Within HSE06 hybrid DFT, Pt2AuTe3 in P-3m1, No. 164 is found to have a calculated band-gap energy of 0.00 eV.
AgCu9 in C2/m, No. 12 was studied in PET-MAD-S 1.6 (machine-learned potential), where its formation enthalpy equals 0.04 eV/atom.